crystal  case  theory  remark  maximum mean magnitude of the ⁶⁷Zn nuclear quadrupole coupling constant C_Q over 8 quenched samples [MHz]  1σ quench-to-quench scatter of the mean absolute C_Q of ⁶⁷Zn (8 quenched samples) [MHz]  mean size of the quadrupole coupling C_Q of ⁷¹Ga, mean over 8 quenched samples [MHz]  gallium-71 mean absolute C_Q (min of 8 quenched samples) [MHz]  gallium-71 mean absolute C_Q (max of 8 quenched samples) [MHz]  1σ configurational spread of the mean ⁷¹Ga quadrupole coupling magnitude C_Q among 8 quenched configurations [MHz]
amorphous InGaZnO_x (In/Ga/Zn molar ratio 3/2/1)  defect-free  LAK on r²SCAN geometries  such values missed their lab check; a learned potential made the glass  22.1  0.6  16.2  14.5  18.0  1.2